formula  symmetry  theory  formation energy per atom [eV/atom]
orthorhombic O$_{6}$OsPuRb  Imma  r²SCAN  -2.01
orthorhombic Rb$_{2}$S$_{2}$SeZr  Cmcm  r2SCAN+rVV10  -1.71
orthorhombic Ba$_{14}$PtSr  Amm2  r²SCAN  -0.08
tetragonal CuNiRh$_{2}$  P4mm  r²SCAN  0.06
orthorhombic Ba$_{2}$InPmS$_{5}$  Cmc2$_{1}$  r2SCAN+rVV10  -2.04
monoclinic AcSSe  P2$_{1}$/c  r2SCAN+rVV10  -2.16
NaSrIrCl6  P-31c  r2SCAN+rVV10  -1.72
monoclinic AuCs$_{3}$Se  P2$_{1}$/m  r2SCAN+rVV10  -0.90
monoclinic MoSi$_{4}$Ti  C2/m  r²SCAN  -0.41
TaNb4Ni4P4  I4/m  r²SCAN  -0.92
monoclinic AgClSeTe  P2$_{1}$/c  r2SCAN+rVV10  -0.36
Zr2TiAl  Fm-3m  r²SCAN  -0.24
monoclinic S$_{3}$TiY  P2$_{1}$/c  r²SCAN  -1.94
triclinic Au$_{2}$BaS$_{3}$SeSi  P1  r2SCAN+rVV10  -0.94
Mg14ZnGa  Amm2  r²SCAN  -0.01
KAu2SbS4  I222  r2SCAN+rVV10  -0.41
tetragonal Fe$_{3}$IrO$_{12}$Sr$_{4}$  P4/m  r2SCAN+U  -2.21
cubic Cl$_{6}$Cs$_{2}$Os  Fm$\bar{3}$m  r2SCAN+rVV10  -1.56
orthorhombic CSbSc$_{4}$Sn  Cmcm  r²SCAN  -0.93
C10H12N4O5S  P1  r2SCAN+rVV10  -0.38
triclinic Cu$_{2}$MnO$_{48}$P$_{12}$Zr$_{8}$  P$\bar{1}$  r2SCAN+U  -2.92
orthorhombic PPrS  Pnma  r²SCAN  -1.80
hexagonal AgAl$_{3}$Sc$_{3}$Si$_{2}$  P$\bar{6}$2m  r²SCAN  -0.59
tetragonal CaCuF$_{6}$Rh  P4$_{2}$nm  r²SCAN  -2.45